Simulation summary

[DFT (r2SCAN)] rhodium vanadate in Cmcm: density = 5.02 g/cm³, energy above competing phases = -41 meV/atom, cohesive energy = 5.44 eV/atom
[DFT (LDA)] K2Ba2W3O12 in P1: energy of formation = -2.67 eV per atom